U3P2S4 in Pmmn; DFT (r2SCAN); volume: 20.4 Å³ per atom
VAgK2S4 in Fddd; r2SCAN+rVV10; density: 2.99 g/cm³; energy above competing phases: -12 meV/atom; cohesive energy: 3.89 eV/atom
inverse perovskite PbCa3O; r2SCAN+rVV10; net moment: 0.00 μB per atom
Rh5Sr2B4 in Fmmm; DFT (r2SCAN); density: 7.76 g/cm³; energy above competing phases: 1 meV/atom; cohesive energy: 5.69 eV/atom; states at Fermi level: 0.41 per eV per atom
thallium(III) oxide fluoride in Fddd; DFT (r2SCAN); density: 9.81 g/cm³; cohesive energy: 3.29 eV/atom [observed: TlOF (cubic, I213): density 9.9 g/cm³]
Fe2CuKO4 in P21, transition: Néel; PBE force theorem, Monte Carlo; Néel temperature by the force theorem: 1447 K
WICl2 in C2; r2SCAN+U+rVV10; density: 5.84 g/cm³
CaLaAlO4 in I4mm; DFT (r2SCAN); density: 5.30 g/cm³; energy above competing phases: 29 meV/atom; cohesive energy: 6.47 eV/atom
In2CuZr6 in P-62m; DFT (r2SCAN); volume: 21.9 Å³ per atom
CoPd2H2 in I4/mmm; DFT (PBE); largest atomic moment: 2.02 μB; magnetisation: 0.00 T; size of the spin polarisation at Fermi level: 0.0 %; lead of parallel spins over the best other order: -9 meV per magnetic atom
Bi2Li7S3Br7 in P3m1; hybrid DFT (HSE06); calculated least direct gap: 0.77 eV
K2PtIr2Te6 in R-3, no spin; r2SCAN+rVV10; shear modulus: 23.5 GPa; Young's modulus: 59 GPa
SnLi2TeO6 in Pnn2; DFT (r2SCAN); energy of formation: -1.75 eV per atom
AlInPt2Sc in P42/mnm; DFT (r2SCAN); energy of formation: -0.89 eV per atom
RuCa2O3Cl in Pmc21; r2SCAN+rVV10 (remark: the magnetic order is undecided); largest atomic moment: 0.58 μB; magnetisation: 0.12 T; size of the spin polarisation at Fermi level: 100 %; lead of parallel spins over the best other order: 1 meV per magnetic atom
NiCuO2 in Cmcm; DFT (r2SCAN); energy of formation: -0.94 eV per atom
HgKF3 in Pm-3m; hybrid DFT (HSE06); calculated least direct gap: 5.26 eV
MnB2O4 in Ama2; PBE0; band gap by PBE0: 6.86 eV
Sr2RaCl6 in Immm; r2SCAN0; calculated least direct gap: 7.66 eV; density: 3.70 g/cm³; energy above competing phases: 16 meV/atom
TaMoOs4Ga2 in P4/mmm; DFT (PBE); net moment: 0.00 μB per atom
ReMnSr2O6 in Fm-3m; r2SCAN+U; energy of formation: -2.57 eV per atom
CoMoSi in Cmcm; DFT (PBE); energy of formation: -0.49 eV per atom
RbCoSn3 in P63/mmc; r2SCAN+rVV10; volume: 33.2 Å³ per atom
ordered In0.5Al0.5P in I-42d; DFT (r2SCAN); energy of formation: -0.56 eV per atom
Ac2CdTe4 in Fd-3m; DFT (PBE); density: 5.95 g/cm³; energy above competing phases: 110 meV/atom; cohesive energy: 3.72 eV/atom
AgSrP in P-62m; hybrid DFT (HSE06); calculated band gap: 0.00 eV
MnBeGeTe4 in I-4; r2SCAN+rVV10; largest atomic moment: 4.34 μB; magnetisation: 0.00 T; lead of parallel spins over the best other order: -8 meV per magnetic atom
Mn5O9 in P2/m, double counting: following, kelvin: 600; PBEsol+DMFT at 600 K, paramagnetic; gap of the paramagnet by DMFT: 1.1 eV; paramagnet's largest lasting local moment along one axis by DMFT: 3.8 μB; largest instantaneous local moment along one axis by DMFT: 3.93 μB
ordered MnCr2Te3.5S0.5 in R3m; DFT (r2SCAN); net moment: 1.57 μB per atom
Ba2BeGe3 in P6/mmm; r2SCAN+rVV10; volume: 25.4 Å³ per atom
AlGaPoTe4 in I-4; r2SCAN+rVV10; density: 5.99 g/cm³; energy above competing phases: -29 meV/atom; cohesive energy: 3.11 eV/atom
double perovskite NbScBa2O6; DFT (PBE); net moment: 0.00 μB per atom